DFT results

crystal  symmetry  system  method  electron effective mass [m₀]
ordered PbZr0.5Ti0.5O3  R3m, rhombohedral  -1% uniaxial strain along [0001]  DFT-PBEsol  1.18